Calculated properties

A neutral Nb vacancy (site 2 of 7) in Ta3Nb13 (space group Amm2) (32-atom cell) was studied in r2SCAN meta-GGA, where its electronic density of states near the Fermi level (within about 0.4 eV) equals 1.228 states/eV per atom. Ta5CdS12 (space group P-62m) (dopants on nearby sites) was studied in r2SCAN+D3(BJ), where its electronic density of states near the Fermi level (within about 0.4 eV) equals 0.504 states/eV per atom. Ti4Zr2C5 (space group R-3m) was studied in MGGAC, where its electronic density of states near the Fermi level (within about 0.4 eV) equals 0.460 states/eV per atom. Mo4Co3 (space group Cmmm) was studied in HSE06 hybrid DFT, where its electronic density of states near the Fermi level (within about 0.4 eV) equals 0.660 states/eV per atom.